Calculated properties

| Compound | Method | Remark | Permeation TS energy (gas-phase reference) [eV] | Permeation barrier height E(TS) − E(physisorbed) [eV] |
|---|---|---|---|---|
| single H2 molecule on freestanding graphene with a pore formed by removing one six-carbon ring and substituting O for the 6 edge atoms | RPBE-D3(0) on r2SCAN+rVV10 geometries | r2SCAN+rVV10 missed its lab check on the few such cases measured; partly strain, at r2SCAN+rVV10's lattice constant | 0.030 | 0.105 |
| one CO molecule on a substrate-free single-layer h-BN nanosheet with a triangular N-centered tetravacancy lined by 6 O atoms in place of the original rim atoms | RPBE-D3(0) on r2SCAN+rVV10 geometries | r2SCAN+rVV10 missed its lab check on the few such cases measured; partly strain, at r2SCAN+rVV10's lattice constant | 0.94 | 1.09 |